compound & space group & functional & theoretical E$_g$^dir [eV] & bandgap calculated with spin–orbit coupling (SOC) [eV] \\
\hline
Cd$_2$PI & No. 33 & HSE06 & 2.05 & 1.97 \\